Computed values

LaRhBi (P$\bar{6}$2m, No. 189) by r²SCAN → mean interband ε2 from 800 to 2500 nm 22
NiRu$_5$Al$_6$ (Immm, No. 71) by r²SCAN → mean interband ε2 from 800 to 2500 nm 17
Th$_5$Pb$_3$ (P6$_3$/mcm, No. 193) by r²SCAN → mean interband ε2 from 800 to 2500 nm 36
Pd$_2$Cu$_5$Ag$_2$ (C2/m, No. 12) by r²SCAN → mean interband ε2 from 800 to 2500 nm 26
ScHfZr$_2$P$_4$ (P2/m, No. 10) by r²SCAN → mean interband ε2 from 800 to 2500 nm 12
Sr$_6$Rh$_2$Au (P$\bar{3}$1m, No. 162) by r²SCAN → mean interband ε2 from 800 to 2500 nm 24
CeRu₂Al₁₀ (Cmcm) by r²SCAN → mean interband ε2 from 800 to 2500 nm 36
La$_4$GaBiN (Cmcm, No. 63) by r2SCAN+rVV10 → mean interband ε2 from 800 to 2500 nm 22